Calculated properties

compound  symmetry  theory  result
monoclinic Bi2O4Zn  C2/m  r²SCAN  theoretical gap slope with log volume 0.61 eV; theoretical least direct gap slope with log volume -0.37 eV
hexagonal CuPdY  P-6m2  r²SCAN  resistivity times mean free path along worst axis 17.2 ×10⁻¹⁶ Ω m²